With r²SCAN, we obtain for monoclinic Tl2Cu2NpS4 (C2/m, #12) a magnitude of the spin contribution to the neptunium magnetic moment in the presence of SOC of 2.82 Bohr magnetons and a total spin magnetization with SOC of 2.86 μB per formula unit.
Calculations on orthorhombic MnCu4Au (Pmmm, #47) with r²SCAN yield a magnitude of the spin contribution to the manganese magnetic moment in the presence of SOC of 3.89 Bohr magnetons.
Calculations on tetragonal BiMnO4 (I4_1md, #109) with r2SCAN+U yield a magnitude of the spin contribution to the manganese magnetic moment in the presence of SOC of 3.36 Bohr magnetons and a total spin magnetization with SOC of 3.89 μB per formula unit.
With r2SCAN+rVV10, we obtain for Yb2ZnSe4 (Fd-3m) a magnitude of the spin contribution to the ytterbium magnetic moment in the presence of SOC of 0.56 Bohr magnetons.
With r²SCAN, we obtain for monoclinic Ca3MgNp2N6 (C2/m, #12) a magnitude of the spin contribution to the neptunium magnetic moment in the presence of SOC of 1.61 Bohr magnetons and a total spin magnetization with SOC of 3.73 μB per formula unit.
Calculations on PaPuV2O8 (P1) with r²SCAN yield a magnitude of the spin contribution to the plutonium magnetic moment in the presence of SOC of 3.57 Bohr magnetons and a total spin magnetization with SOC of 6.84 μB per formula unit.
With r2SCAN+U, we obtain for rhombohedral TlPu3Br8 (R-3m, #166) a magnitude of the spin contribution to the plutonium magnetic moment in the presence of SOC of 5.17 Bohr magnetons and a total spin magnetization with SOC of 16.59 μB per formula unit.
With r2SCAN+rVV10, we obtain for CsNpGe2Br8 (R-3) a magnitude of the spin contribution to the neptunium magnetic moment in the presence of SOC of 3.61 Bohr magnetons and a total spin magnetization with SOC of 3.88 μB per formula unit.
With r2SCAN+U, we obtain for monoclinic NiAu2InO6 (C2/c, #15) a magnitude of the spin contribution to the nickel magnetic moment in the presence of SOC of 1.03 Bohr magnetons.
Calculations on cubic Mn2AuSe4 (Fd-3m, #227) with r²SCAN yield a magnitude of the spin contribution to the manganese magnetic moment in the presence of SOC of 3.78 Bohr magnetons, a magnitude of the spin contribution to the selenium magnetic moment in the presence of SOC of 0.16 Bohr magnetons and a total spin magnetization with SOC of 7.04 μB per formula unit.
With r²SCAN, we obtain for cubic WZn6 (Fm-3m, #225) a magnitude of the spin contribution to the tungsten magnetic moment in the presence of SOC of 0.14 Bohr magnetons and a total spin magnetization with SOC of 0.21 μB per formula unit.
Calculations on rhombohedral Ra2NiTe3O12 (R-3m, #166) with r2SCAN+U yield a magnitude of the spin contribution to the nickel magnetic moment in the presence of SOC of 1.71 Bohr magnetons.
Calculations on monoclinic Bi2InCrO6 (P2_1/c, #14) with r2SCAN+U yield a magnitude of the spin contribution to the chromium magnetic moment in the presence of SOC of 2.45 Bohr magnetons and a total spin magnetization with SOC of 2.99 μB per formula unit.
With r²SCAN, we obtain for monoclinic CrNiIr (P2_1/m, #11) a magnitude of the spin contribution to the chromium magnetic moment in the presence of SOC of 2.06 Bohr magnetons.
Calculations on cubic Cs2PbMnF6 (Fm-3m, #225) with r2SCAN+U yield a magnitude of the spin contribution to the manganese magnetic moment in the presence of SOC of 4.26 Bohr magnetons.
Calculations on monoclinic Na3CrV2Te6 (C2/m, #12) with r2SCAN+rVV10 yield a magnitude of the spin contribution to the chromium magnetic moment in the presence of SOC of 3.22 Bohr magnetons, a magnitude of the spin contribution to the vanadium magnetic moment in the presence of SOC of 2.19 Bohr magnetons, a magnitude of the spin contribution to the tellurium magnetic moment in the presence of SOC of 0.14 Bohr magnetons and a total spin magnetization with SOC of 7.19 μB per formula unit.
With r2SCAN+U+rVV10, we obtain for tetragonal Cs2CoI5 (I4mm, #107) a magnitude of the spin contribution to the cobalt magnetic moment in the presence of SOC of 2.41 Bohr magnetons and a total spin magnetization with SOC of 2.07 μB per formula unit.
Calculations on triclinic Hf3MoMn8 (P1, #1) with r²SCAN yield a magnitude of the spin contribution to the molybdenum magnetic moment in the presence of SOC of 0.19 Bohr magnetons and a total spin magnetization with SOC of 0.52 μB per formula unit.
With r²SCAN, we obtain for tetragonal Cr3RhIr4 (I4/mmm, #139) a magnitude of the spin contribution to the chromium magnetic moment in the presence of SOC of 2.58 Bohr magnetons, a magnitude of the spin contribution to the rhodium magnetic moment in the presence of SOC of 0.42 Bohr magnetons and a magnitude of the spin contribution to the iridium magnetic moment in the presence of SOC of 0.18 Bohr magnetons.
With r²SCAN, we obtain for Ca2AlOsO6 (P21/c) a magnitude of the spin contribution to the osmium magnetic moment in the presence of SOC of 1.27 Bohr magnetons.
With r2SCAN+U, we obtain for monoclinic Ba2NpMoO6 (C2/m, #12) a magnitude of the spin contribution to the neptunium magnetic moment in the presence of SOC of 1.64 Bohr magnetons and a magnitude of the spin contribution to the molybdenum magnetic moment in the presence of SOC of 1.66 Bohr magnetons.
With r2SCAN+rVV10, we obtain for trigonal Cm2SiI2 (P-3m1, #164) a magnitude of the Cm spin magnetic moment with spin-orbit coupling of 6.62 Bohr magnetons, a magnitude of the spin contribution to the silicon magnetic moment in the presence of SOC of 0.17 Bohr magnetons and a total spin magnetization with SOC of 13.68 μB per formula unit.
With r²SCAN, we obtain for cubic Eu3Ir4Ge4 (I-43m, #217) a magnitude of the spin contribution to the europium magnetic moment in the presence of SOC of 6.71 Bohr magnetons.
Calculations on orthorhombic CsCdPuS3 (Cmcm, #63) with r2SCAN+rVV10 yield a magnitude of the spin contribution to the plutonium magnetic moment in the presence of SOC of 4.60 Bohr magnetons and a total spin magnetization with SOC of 4.86 μB per formula unit.
With r²SCAN, we obtain for ReO2 (Pbcn) a magnitude of the spin contribution to the rhenium magnetic moment in the presence of SOC of 0.32 Bohr magnetons.
Calculations on monoclinic Na3Ag2IrO6 (C2/m, #12) with r²SCAN yield a magnitude of the spin contribution to the iridium magnetic moment in the presence of SOC of 0.90 Bohr magnetons.
With r²SCAN, we obtain for cubic VMnFeIr (F-43m, #216) a magnitude of the spin contribution to the vanadium magnetic moment in the presence of SOC of 0.80 Bohr magnetons, a magnitude of the spin contribution to the manganese magnetic moment in the presence of SOC of 3.46 Bohr magnetons, a magnitude of the spin contribution to the iron magnetic moment in the presence of SOC of 2.27 Bohr magnetons, a magnitude of the spin contribution to the iridium magnetic moment in the presence of SOC of 0.33 Bohr magnetons and a total spin magnetization with SOC of 5.01 μB per formula unit.
With r²SCAN, we obtain for WMnCo2 (Fm-3m) a magnitude of the spin contribution to the manganese magnetic moment in the presence of SOC of 3.52 Bohr magnetons, a magnitude of the spin contribution to the cobalt magnetic moment in the presence of SOC of 1.60 Bohr magnetons and a total spin magnetization with SOC of 6.67 μB per formula unit.
Calculations on triclinic Cs2Pu3RuO12 (P-1, #2) with r2SCAN+U yield a magnitude of the spin contribution to the ruthenium magnetic moment in the presence of SOC of 1.44 Bohr magnetons and a total spin magnetization with SOC of 9.59 μB per formula unit.
With r2SCAN+U, we obtain for tetragonal YbFeO4 (I4_1/amd, #141) a magnitude of the spin contribution to the ytterbium magnetic moment in the presence of SOC of 0.80 Bohr magnetons, a magnitude of the spin contribution to the iron magnetic moment in the presence of SOC of 2.48 Bohr magnetons and a total spin magnetization with SOC of 2.12 μB per formula unit.
Calculations on tetragonal UPtGa5 (P4/mmm, #123) with r²SCAN yield a magnitude of the spin contribution to the uranium magnetic moment in the presence of SOC of 2.02 Bohr magnetons.
Calculations on C10H6Cl4CuI2N2 (C2/m) with r2SCAN+rVV10 yield a magnitude of the spin contribution to the copper magnetic moment in the presence of SOC of 0.61 Bohr magnetons.